DFT results

- β-gallium sesquiselenide: mTASK calculated minimum direct band gap 2.550 eV [experiment: band gap = 1.98 eV (β, 300 K, electrical)]
- Mg2CdZn3Te6 (P3m1): r²SCAN+D4 calculated minimum direct band gap 1.676 eV
- ilmenite-type zinc metasilicate (R-3), -2.25% uniaxial strain along [1-100], other dimensions held: r²SCANh calculated minimum direct band gap 6.090 eV
- BaMgO2 (P4/nmm), at 12 GPa: HSE06 calculated minimum direct band gap 4.470 eV
- InGeI2Br (Cm): HSE06 calculated minimum direct band gap 2.065 eV
- Sr2PbSnO6 (P2_1/c): HSE06 calculated minimum direct band gap 2.384 eV
- ordered PbSe0.75Te0.25 (R3m): PBEsol calculated minimum direct band gap 0.982 eV
- Ag2SiS3 (Cc), at 2 GPa: r²SCANh calculated minimum direct band gap 2.615 eV
- VPtAl (F-43m): HSE12 calculated minimum direct band gap 1.296 eV
- LaScIn2O6 (R-3), -1.6% uniaxial strain along [11-20]: LDA calculated minimum direct band gap 2.844 eV
- Mg2SrS3 (P-3m1): HSE06 calculated minimum direct band gap 3.966 eV
- silver selenogallate (P-4m2): HSE12 calculated minimum direct band gap 1.264 eV [experiment: AgGaSe2 (I-42d): band gap = 1.83 eV (direct)]
- Ti2Pt2GeC (R3m): PBEsol calculated minimum direct band gap 0.753 eV
- Ru2Ge3 (P-4c2), -1.5% biaxial strain in the (001) plane: rev-vdW-DF2 calculated minimum direct band gap 0.518 eV [experiment: unstrained Ru2Ge3 (tetragonal high-temperature phase, P-4c2): band gap = 0.34 eV (high-temperature phase, gap derived from resistivity, resistivity vs temperature)]
- BaAlGaSe4 (Ama2): DD-RSH-CAM calculated minimum direct band gap 4.268 eV
- RbKBr2F2 (Cmcm), +3% biaxial strain in the (100) plane: optB86b-vdW calculated minimum direct band gap 2.017 eV
- calcium monosulfide (P6_3/mmc), -1% uniaxial strain along [11-20]: DD-PBE0 calculated minimum direct band gap 4.232 eV [experiment: unstrained CaS (Fm-3m): smallest direct gap = 5.3 eV]
- Au2ZnSiS4 (Pmn2_1), -3.6% biaxial strain in the (001) plane, other dimensions held: PBEsol calculated minimum direct band gap 1.199 eV
- Cd3Zn3S4Se2 (P3m1): HSE06 calculated minimum direct band gap 2.224 eV
- GaAlIn2Sb4 (Cm): HSE06 calculated minimum direct band gap 0.657 eV, harmonic average of the effective mass of holes over crystal directions 0.096 m₀
- TiRuFeGe (F-43m): HSE06 calculated minimum direct band gap 1.493 eV
- B3N2P (I-4m2), at 9 GPa: SCAN calculated minimum direct band gap 1.939 eV
- cadmoselite (cadmium(II) selenide), +1.6% biaxial strain in the (11-20) plane, other dimensions held: B3PW91 calculated minimum direct band gap 1.530 eV [experiment: unstrained CdSe (hexagonal, P63mc): band gap = 1.7 eV]
- KClF6 (R-3), +2.25% uniaxial strain along [11-20]: HISS calculated minimum direct band gap 4.903 eV